{"compound": "bare Cu(111) surface", "system": "reaction [C4H10N]* + HfCl4 → Cl* + [C4H10N]HfCl3 at a full inhibitor layer of butylamine (bound by BuNH2 → C4H10N* + ½ H2; 6.1 per nm²), less one molecule per cell,, 1.48 nm² cell", "method": "r2SCAN+rVV10", "QTAIM charge of the reacting Cu atom at the transition state [e]": 0.12, "QTAIM charge of the reacting N atom at the transition state [e]": -1.31, "QTAIM charge of the reacting Hf atom at the transition state [e]": 2.40, "QTAIM charge of the reacting Cl atom at the transition state [e]": -0.65}